First-principles data

Formula, Space group, Case, Theory, Conduction-band effective mass [m_e]
Sr2PbSnO6, I4/m, at 6 GPa, DFT-PBE, 0.28